Compound  Symmetry  Method  Result
monoclinic AgInAl4Te8 (silver indium aluminum telluride)  C2  r2SCAN+rVV10 shifted to the HSE06 gap  long-wavelength index of refraction 2.78; clamped-ion dielectric permittivity ε(∞) 7.74; optical constant n at 589 nm 3.14; birefringence in the long-wavelength limit 0.025; birefringence at 589 nm 0.068; energy at which direct absorption first reaches 1 per micrometre 1.84 eV
rhombohedral SrBi2HfO6 (strontium bismuth hafnium oxide)  R3  r2SCAN shifted to the HSE06 gap + spin-orbit coupling  long-wavelength index of refraction 2.26; clamped-ion dielectric permittivity ε(∞) 5.12; optical constant n at 589 nm 2.37; birefringence in the long-wavelength limit 0.062; birefringence at 589 nm 0.083; Abbe coefficient 15
triclinic Ag2TaV2S6 (silver tantalum vanadium sulfide)  P-1  r2SCAN shifted to the HSE06 gap  long-wavelength index of refraction 3.37; clamped-ion dielectric permittivity ε(∞) 11.3; optical constant n at 589 nm 3.38; birefringence in the long-wavelength limit 0.514; birefringence at 589 nm 1.178; energy at which direct absorption first reaches 1 per micrometre 1.28 eV
rhombohedral Rb2Pb(CO3)2  R-3m  r2SCAN shifted to the HSE06 gap  long-wavelength index of refraction 1.72; clamped-ion dielectric permittivity ε(∞) 2.96; optical constant n at 589 nm 1.75; birefringence in the long-wavelength limit 0.152; birefringence at 589 nm 0.168; Abbe coefficient 35
monoclinic NdMoBO6  P21/c  r2SCAN shifted to the HSE06 gap  long-wavelength index of refraction 2.01; clamped-ion dielectric permittivity ε(∞) 4.03; optical constant n at 589 nm 2.05; birefringence in the long-wavelength limit 0.010; birefringence at 589 nm 0.011; Abbe coefficient 32
Ag2BiZnF8  P2/m  r2SCAN shifted to the HSE06 gap  long-wavelength index of refraction 2.85; clamped-ion dielectric permittivity ε(∞) 8.10; optical constant n at 589 nm 1.64; birefringence in the long-wavelength limit 2.512; birefringence at 589 nm 0.642; energy at which direct absorption first reaches 1 per micrometre 0.58 eV
K7Nb(SO4)6  R-3  r2SCAN shifted to the HSE06 gap  long-wavelength index of refraction 1.58; clamped-ion dielectric permittivity ε(∞) 2.51; optical constant n at 589 nm 1.61; birefringence in the long-wavelength limit 0.004; birefringence at 589 nm 0.006; Abbe coefficient 33
Yb(SeO3)F  P-1  r2SCAN shifted to the HSE06 gap  long-wavelength index of refraction 1.67; clamped-ion dielectric permittivity ε(∞) 2.80; optical constant n at 589 nm 1.69; birefringence in the long-wavelength limit 0.160; birefringence at 589 nm 0.171; Abbe coefficient 52
monoclinic Ba2DyAg5S6 (barium dysprosium silver sulfide)  C2/m  r2SCAN shifted to the HSE06 gap  long-wavelength index of refraction 2.50; clamped-ion dielectric permittivity ε(∞) 6.25; optical constant n at 589 nm 2.69; birefringence in the long-wavelength limit 0.094; birefringence at 589 nm 0.102; energy at which direct absorption first reaches 1 per micrometre 2.49 eV
tetragonal BiInF4 (bismuth indium fluoride)  I41/amd  r2SCAN shifted to the HSE06 gap + spin-orbit coupling  long-wavelength index of refraction 2.01; clamped-ion dielectric permittivity ε(∞) 4.04; optical constant n at 589 nm 2.16; birefringence in the long-wavelength limit 0.004; birefringence at 589 nm 0.001; energy at which direct absorption first reaches 1 per micrometre 2.50 eV
trigonal NaTlThCl6 (sodium thallium thorium chloride)  P-31c  r2SCAN+rVV10 shifted to the HSE06 gap  long-wavelength index of refraction 1.73; clamped-ion dielectric permittivity ε(∞) 2.99; optical constant n at 589 nm 1.76; birefringence in the long-wavelength limit 0.009; birefringence at 589 nm 0.008; Abbe coefficient 35
trigonal NaLiRuCl6 (sodium lithium ruthenium chloride)  P-31c  r2SCAN shifted to the HSE06 gap  long-wavelength index of refraction 2.04; clamped-ion dielectric permittivity ε(∞) 4.15; optical constant n at 589 nm 1.90; birefringence in the long-wavelength limit 0.075; birefringence at 589 nm 0.496; energy at which direct absorption first reaches 1 per micrometre 1.79 eV
CaSnI  R-3m  r2SCAN+rVV10 shifted to the HSE06 gap  long-wavelength index of refraction 2.99; clamped-ion dielectric permittivity ε(∞) 8.96; optical constant n at 589 nm 3.86; birefringence in the long-wavelength limit 0.441; birefringence at 589 nm 1.068; energy at which direct absorption first reaches 1 per micrometre 1.61 eV
AlSe  P-6m2  r2SCAN+rVV10 shifted to the HSE06 gap  long-wavelength index of refraction 2.50; clamped-ion dielectric permittivity ε(∞) 6.26; optical constant n at 589 nm 2.69; birefringence in the long-wavelength limit 0.127; birefringence at 589 nm 0.157; energy at which direct absorption first reaches 1 per micrometre 3.00 eV
orthorhombic GaVO3 (gallium vanadium oxide)  Pnma  r2SCAN+U shifted to the HSE06 gap  long-wavelength index of refraction 2.19; clamped-ion dielectric permittivity ε(∞) 4.78; optical constant n at 589 nm 2.30; birefringence in the long-wavelength limit 0.274; birefringence at 589 nm 0.371; Abbe coefficient 8.9
monoclinic Bi2MgRuO6 (bismuth magnesium ruthenium oxide)  P21/c  r2SCAN shifted to the HSE06 gap  long-wavelength index of refraction 2.55; clamped-ion dielectric permittivity ε(∞) 6.50; optical constant n at 589 nm 2.94; birefringence in the long-wavelength limit 0.064; birefringence at 589 nm 0.191; energy at which direct absorption first reaches 1 per micrometre 2.21 eV
orthorhombic Pr3TaO7 (praseodymium tantalum oxide)  Cmcm  r2SCAN shifted to the HSE06 gap  long-wavelength index of refraction 2.05; clamped-ion dielectric permittivity ε(∞) 4.19; optical constant n at 589 nm 2.09; birefringence in the long-wavelength limit 0.024; birefringence at 589 nm 0.027; Abbe coefficient 36
triclinic C17H11BrN2  P-1  r2SCAN+rVV10 shifted to the HSE06 gap  long-wavelength index of refraction 1.99; clamped-ion dielectric permittivity ε(∞) 3.95; optical constant n at 589 nm 2.17; birefringence in the long-wavelength limit 0.563; birefringence at 589 nm 0.725; energy at which direct absorption first reaches 1 per micrometre 2.43 eV
monoclinic EuCrO4(OH)  P21/c  r2SCAN shifted to the HSE06 gap  long-wavelength index of refraction 2.02; clamped-ion dielectric permittivity ε(∞) 4.10; optical constant n at 589 nm 2.10; birefringence in the long-wavelength limit 0.047; birefringence at 589 nm 0.064; Abbe coefficient 16
tetragonal ordered LiHf0.5Ti0.5RhSn  P-4m2  r2SCAN shifted to the HSE06 gap  long-wavelength index of refraction 4.07; clamped-ion dielectric permittivity ε(∞) 16.6; optical constant n at 589 nm 6.17; birefringence in the long-wavelength limit 0.021; birefringence at 589 nm 0.156; energy at which direct absorption first reaches 1 per micrometre 1.93 eV
Mn(BH4)2  I41/acd  r2SCAN shifted to the HSE06 gap  long-wavelength index of refraction 1.72; clamped-ion dielectric permittivity ε(∞) 2.95; optical constant n at 589 nm 1.74; birefringence in the long-wavelength limit 0.023; birefringence at 589 nm 0.024; Abbe coefficient 40
orthorhombic Fe4O3F5  Cmcm  r2SCAN+U shifted to the HSE06 gap  long-wavelength index of refraction 2.01; clamped-ion dielectric permittivity ε(∞) 4.03; optical constant n at 589 nm 2.00; birefringence in the long-wavelength limit 0.412; birefringence at 589 nm 0.462; energy at which direct absorption first reaches 1 per micrometre 1.61 eV
monoclinic TlCoInF6 (thallium cobalt indium fluoride)  C2/m  r2SCAN+U shifted to the HSE06 gap  long-wavelength index of refraction 1.57; clamped-ion dielectric permittivity ε(∞) 2.46; optical constant n at 589 nm 1.59; birefringence in the long-wavelength limit 0.006; birefringence at 589 nm 0.006; Abbe coefficient 38
RbNaTeBr6  P312  r2SCAN shifted to the HSE06 gap + spin-orbit coupling  long-wavelength index of refraction 2.05; clamped-ion dielectric permittivity ε(∞) 4.22; optical constant n at 589 nm 2.24; birefringence in the long-wavelength limit 0.002; birefringence at 589 nm 0.015; Abbe coefficient 5.8